According to DFT-r2SCAN, monoclinic Bi8MnAl7(BO3)16 in #5 has a formation energy of -2.41 eV per atom.